Computed values

Task: estimate the r2SCAN+SOC result for TaWTiC3 [R3].
Answer: volume 10.9 Å³ per atom

Task: estimate the PET-MAD-S 1.6+D3(BJ) (machine-learned potential) result for Si₃GeTe₄I₄ [P1].
Answer: shear modulus (Hill average) 10.11 GPa, Young's modulus (Hill average) 25.01 GPa, highest zone-centre vibration of the computed cell 474.2 cm⁻¹, energy of mixing from SiTeI and GeTeI in the C2/m structure 0.541 meV/atom and Poisson's ratio (Hill average) 0.237

Task: estimate the PET-OMAD-S (machine-learned potential) result for TaAlW₂ [Fm3̄m].
Answer: volume 15.9 Å³ per atom

Task: estimate the r2SCAN+rVV10 result for Ti₆O [P3̄1m].
Answer: density of states within about 0.2 eV of the Fermi level 0.673 states/eV per atom